DFT results

Calculations on Nb single atom on pristine 1H-phase MoTe₂ monolayer, free-standing with RPBE on r2SCAN+rVV10 geometries (remark: the same calculation in r2SCAN+rVV10 missed its lab check) yield a binding energy (at its deepest site, against the free atom, positive if bound) of 4.53 eV.
With rev-vdW-DF2 on r2SCAN+rVV10 geometries, we obtain for isolated Ti atom on suspended pristine bilayer SiO₂ (hexagonal) (remark: the same calculation in r2SCAN+rVV10 missed its lab check) a binding energy (at its deepest site, against the free atom, positive if bound) of 0.31 eV and an energy relative to the free atom (at the transition state for passing through) of 0.19 eV.
With r2SCAN+rVV10, we obtain for single Sn atom on defective monolayer h-BN (free-standing, single N vacancy) (remark: this method missed its lab check) a binding energy (at its deepest site, against the free atom, positive if bound) of 2.82 eV, an energy relative to the free atom (at the transition state for passing through) of 2.54 eV, an energy relative to bulk Sn (at its deepest site) of 0.57 eV, an energy relative to bulk Sn (at the transition state for passing through) of 5.93 eV, an energy relative to an adatom on the pristine sheet (at its deepest site) of -2.27 eV and an energy relative to an adatom on the pristine sheet (at the transition state for passing through) of 3.10 eV.
With rev-vdW-DF2 on r2SCAN+rVV10 geometries, we obtain for one W atom on free-standing monolayer 1H-WS2 with two S vacancies, one in each face and as close as they can be (remark: the same calculation in r2SCAN+rVV10 missed its lab check) a binding energy (at its deepest site, against the free atom, positive if bound) of 5.10 eV, an energy relative to the free atom (at the transition state for passing through) of -1.87 eV, an energy relative to an adatom on the pristine sheet (at its deepest site) of -3.48 eV and an energy relative to an adatom on the pristine sheet (at the transition state for passing through) of -0.25 eV.
With rev-vdW-DF2 on r2SCAN+rVV10 geometries, we obtain for one copper atom on a free-standing graphene sheet with a single carbon vacancy (remark: the same calculation in r2SCAN+rVV10 missed its lab check) a binding energy (at its deepest site, against the free atom, positive if bound) of 3.66 eV, an energy relative to the free atom (at the transition state for passing through) of -2.53 eV, an energy relative to an adatom on the pristine sheet (at its deepest site) of -3.28 eV and an energy relative to an adatom on the pristine sheet (at the transition state for passing through) of -2.15 eV.
Calculations on one P atom on ML h-BN (freestanding, no defects) with HSE06-D3(BJ) on r2SCAN+rVV10 geometries (remark: barely checked against measurements) yield a binding energy (at its deepest site, against the free atom, positive if bound) of 0.16 eV.
Calculations on one Hf atom on free-standing monolayer h-BN with a six-atom hole (one ring) with HSE06+rVV10 on r2SCAN+rVV10 geometries (remark: the same calculation in r2SCAN+rVV10 missed its lab check) yield a binding energy (at its deepest site, against the free atom, positive if bound) of 8.34 eV and an energy relative to an adatom on the pristine sheet (at its deepest site) of -7.56 eV.
With HSE06+rVV10 on r2SCAN+rVV10 geometries, we obtain for an isolated Ir atom on suspended single-layer h-BN containing a V_B, strained 6% biaxially in tension (remark: the same calculation in r2SCAN+rVV10 missed its lab check) a binding energy (at its deepest site, against the free atom, positive if bound) of 9.60 eV, an energy relative to the free atom (at the transition state for passing through) of -8.79 eV, an energy relative to an adatom on the pristine sheet (at its deepest site) of -8.14 eV and an energy relative to an adatom on the pristine sheet (at the transition state for passing through) of -7.32 eV.
With PBEsol on rescaled r2SCAN geometries, we obtain for the Al-C pair (Al on Cu's site and interstitial C) in copper (Cu) (space group Fm3̄m, No. 225) (3.20 Å pair in a 108-site cell, 3 host atoms common to both first shells, C–Cu coordination number 6) (remark: not checked against measurements) a binding energy (positive if they attract) of -0.035 eV.
With RPBE on r2SCAN+rVV10 geometries, we obtain for single Sb atom on free-standing graphene with a six-atom vacancy (one ring removed) whose 6 edge atoms are each terminated by one F (remark: the same calculation in r2SCAN+rVV10 missed its lab check; a lower state that displaces an atom of the sheet isn't counted; a site away from the opening is lower) a binding energy (at its deepest site, against the free atom, positive if bound) of -0.04 eV and an energy relative to an adatom on the pristine sheet (at its deepest site) of -0.04 eV.
With HSE06+rVV10 on r2SCAN+rVV10 geometries, we obtain for one Re atom on free-standing monolayer h-BN with a single B vacancy (remark: the same calculation in r2SCAN+rVV10 missed its lab check; a second code binds it more weakly) a binding energy (at its deepest site, against the free atom, positive if bound) of 9.10 eV and an energy relative to the free atom (at the transition state for passing through) of -7.95 eV.
Calculations on the Ti-C pair (Ti on Mo's site and interstitial C) in molybdenum (Mo) (space group Im3̄m, No. 229) (3.52 Å pair in a 108-site cell, 2 host atoms common to both first shells, C–Mo coordination number 6) with PBEsol on rescaled r2SCAN geometries (remark: not checked against measurements; the interaction reaches far, so further shells and periodic images may matter) yield a binding energy (positive if they attract) of 0.073 eV.
Calculations on the Cu-C pair (Cu on Ir's site and interstitial C) in iridium (Ir) (space group Fm3̄m, No. 225) (2.04 Å pair in a 108-site cell, 4 host atoms common to both first shells, C–Ir coordination number 5) with RPBE on rescaled r2SCAN geometries (remark: not checked against measurements) yield a binding energy (positive if they attract) of 0.342 eV.
Calculations on one K atom on free-standing monolayer 1H-WS2 with two S vacancies, one in each face and as close as they can be with RPBE on r2SCAN+rVV10 geometries (remark: the same calculation in r2SCAN+rVV10 missed its lab check) yield a binding energy (at its deepest site, against the free atom, positive if bound) of 1.93 eV, an energy relative to the free atom (at the transition state for passing through) of 7.84 eV, an energy relative to an adatom on the pristine sheet (at its deepest site) of -1.18 eV and an energy relative to an adatom on the pristine sheet (at the transition state for passing through) of 8.58 eV.
With rev-vdW-DF2 on r2SCAN+rVV10 geometries, we obtain for one Ga atom on free-standing monolayer 1H-WSe2 with one W vacancy (remark: the same calculation in r2SCAN+rVV10 missed its lab check) a binding energy (at its deepest site, against the free atom, positive if bound) of 4.16 eV and an energy relative to an adatom on the pristine sheet (at its deepest site) of -3.40 eV.
Calculations on one Au atom on free-standing monolayer 1H-MoS2 with O in place of one S of the upper face with rev-vdW-DF2 on r2SCAN+rVV10 geometries (remark: the same calculation in r2SCAN+rVV10 missed its lab check) yield a binding energy (at its deepest site, against the free atom, positive if bound) of 0.90 eV, an energy relative to the free atom (at the transition state for passing through) of 4.98 eV, an energy relative to an adatom on the pristine sheet (at its deepest site) of 0.00 eV and an energy relative to an adatom on the pristine sheet (at the transition state for passing through) of 5.88 eV.
Calculations on the Cu-S pair (Cu on Al's site and S off-centre on a vacant Al site) in Al (space group Fm-3m) (108-site supercell) with RPBE on rescaled r2SCAN geometries (remark: the same calculation in r2SCAN missed its lab check on indium's pairs in Cu and Ag; takes r2SCAN's k-mesh correction, which is too large for this functional; may include binding to the vacancy beside S; may not be converged with the k-mesh) yield a binding energy (of the most stable configuration found, positive if they attract) of 0.096 eV.
Calculations on Rh single atom on pristine 1H-phase NbS₂ monolayer, free-standing with r2SCAN+rVV10 on rev-vdW-DF2 geometries (remark: this method missed its lab check; noisy, as this method makes the sheet falsely magnetic) yield a binding energy (at its deepest site, against the free atom, positive if bound) of 4.79 eV and an energy relative to the free atom (at the transition state for passing through) of -1.76 eV.
Calculations on one Re atom on free-standing graphene with a four-atom hole (one C and its three neighbours) with RPBE on r2SCAN+rVV10 geometries (remark: the same calculation in r2SCAN+rVV10 missed its lab check; a second code binds it more weakly) yield a binding energy (at its deepest site, against the free atom, positive if bound) of 4.76 eV.
Calculations on one Ti atom on free-standing pristine monolayer 1H-MoS2, at 2% biaxial tension with HSE06+rVV10 on r2SCAN+rVV10 geometries (remark: the same calculation in r2SCAN+rVV10 missed its lab check) yield a binding energy (at its deepest site, against the free atom, positive if bound) of 2.55 eV and an energy relative to the free atom (at the transition state for passing through) of -1.59 eV.
With RPBE on r2SCAN+rVV10 geometries, we obtain for one gold atom on an unsupported 1H-phase MoTe₂ monolayer with one tellurium vacancy on the upper side (remark: the same calculation in r2SCAN+rVV10 missed its lab check) a binding energy (at its deepest site, against the free atom, positive if bound) of 2.53 eV, an energy relative to the free atom (at the transition state for passing through) of 1.13 eV, an energy relative to an adatom on the pristine sheet (at its deepest site) of -1.89 eV and an energy relative to an adatom on the pristine sheet (at the transition state for passing through) of 1.77 eV.
Calculations on single Nb atom on free-standing ML 1H-MoS₂ with one empty S column with r2SCAN+rVV10 (remark: this method missed its lab check) yield a binding energy (at its deepest site, against the free atom, positive if bound) of 5.45 eV, an energy relative to the free atom (at the transition state for passing through) of -1.87 eV, an energy relative to bulk Nb (at its deepest site) of 1.31 eV, an energy relative to bulk Nb (at the transition state for passing through) of 4.89 eV, an energy relative to an adatom on the pristine sheet (at its deepest site) of -2.79 eV and an energy relative to an adatom on the pristine sheet (at the transition state for passing through) of 0.79 eV.
Calculations on single W atom on freestanding pristine monolayer HfS₂ in the 1T phase with rev-vdW-DF2 on r2SCAN+rVV10 geometries (remark: the same calculation in r2SCAN+rVV10 missed its lab check; may not be converged) yield a binding energy (at its deepest site, against the free atom, positive if bound) of 5.17 eV and an energy relative to the free atom (at the transition state for passing through) of -2.94 eV.
With HSE06+rVV10 on r2SCAN+rVV10 geometries, we obtain for single Pb atom on free-standing ML 1H-WS₂ with one empty S column (remark: the same calculation in r2SCAN+rVV10 missed its lab check) a binding energy (at its deepest site, against the free atom, positive if bound) of 2.99 eV, an energy relative to the free atom (at the transition state for passing through) of 1.95 eV, an energy relative to an adatom on the pristine sheet (at its deepest site) of -2.05 eV and an energy relative to an adatom on the pristine sheet (at the transition state for passing through) of 2.90 eV.
With HSE06+rVV10 on r2SCAN+rVV10 geometries, we obtain for one Al atom on free-standing monolayer 1H-MoS2 with one S vacancy in the upper face, at 4% biaxial tension (remark: the same calculation in r2SCAN+rVV10 missed its lab check) a binding energy (at its deepest site, against the free atom, positive if bound) of 4.04 eV, an energy relative to the free atom (at the transition state for passing through) of -1.81 eV, an energy relative to an adatom on the pristine sheet (at its deepest site) of -1.66 eV and an energy relative to an adatom on the pristine sheet (at the transition state for passing through) of 0.56 eV.
With RPBE on r2SCAN+rVV10 geometries, we obtain for one Cs atom on free-standing monolayer 1H-MoS2 with two neighbouring empty S columns (remark: the same calculation in r2SCAN+rVV10 missed its lab check) a binding energy (at its deepest site, against the free atom, positive if bound) of 2.69 eV, an energy relative to the free atom (at the transition state for passing through) of 3.82 eV, an energy relative to an adatom on the pristine sheet (at its deepest site) of -1.31 eV and an energy relative to an adatom on the pristine sheet (at the transition state for passing through) of 5.20 eV.
Calculations on single Mg adatom on a free-standing pristine GaS monolayer with RPBE on r2SCAN+rVV10 geometries (remark: the same calculation in r2SCAN+rVV10 missed its lab check) yield a binding energy (at its deepest site, against the free atom, positive if bound) of -0.05 eV and an energy relative to the free atom (at the transition state for passing through) of 2.20 eV.
With r2SCAN+rVV10, we obtain for single Ni adatom on freestanding single-layer h-BN with an B-centred tetravacancy (central B and its three neighbours removed) (remark: this method missed its lab check) a binding energy (at its deepest site, against the free atom, positive if bound) of 3.90 eV, an energy relative to bulk Ni (at its deepest site) of 0.95 eV and an energy relative to an adatom on the pristine sheet (at its deepest site) of -3.24 eV.
Calculations on isolated K atom on defective free-standing ML GaSe (one V_Se, upper face) with r2SCAN+rVV10 (remark: this method missed its lab check) yield a binding energy (at its deepest site, against the free atom, positive if bound) of 2.30 eV, an energy relative to bulk K (at its deepest site) of -1.38 eV and an energy relative to an adatom on the pristine sheet (at its deepest site) of -1.19 eV.
With HSE06+rVV10 on r2SCAN+rVV10 geometries, we obtain for one Zn atom on unsupported monolayer h-BN with a hole formed by removing one N and its three neighbours, its 6 rim atoms each bonded to one H (remark: the same calculation in r2SCAN+rVV10 missed its lab check) a binding energy (at its deepest site, against the free atom, positive if bound) of 0.18 eV, an energy relative to the free atom (at the transition state for passing through) of 1.54 eV, an energy relative to an adatom on the pristine sheet (at its deepest site) of -0.04 eV and an energy relative to an adatom on the pristine sheet (at the transition state for passing through) of 1.69 eV.
Calculations on single Al atom on freestanding monolayer 1H-WSe₂ with one W and its six coordinating Se atoms removed with HSE06+rVV10 on r2SCAN+rVV10 geometries (remark: the same calculation in r2SCAN+rVV10 missed its lab check; the empty opening is metastable) yield a binding energy (at its deepest site, against the free atom, positive if bound) of 6.36 eV and an energy relative to an adatom on the pristine sheet (at its deepest site) of -5.32 eV.
With PBEsol on rescaled r2SCAN geometries, we obtain for the C-C pair (C off-centre on a vacant Ni site) in nickel monoaluminide (NiAl) (space group Pm3̄m, No. 221) (CsCl type structure, 108-site supercell, 3.43 Å apart, on lattice sites 2.86 Å apart, sharing no host neighbours, each C beside 1 Ni and 4 Al) (remark: not checked against measurements; the lone C has another site of nearly the same energy; may include binding to the vacancy beside C) a binding energy (positive if they attract) of 0.365 eV.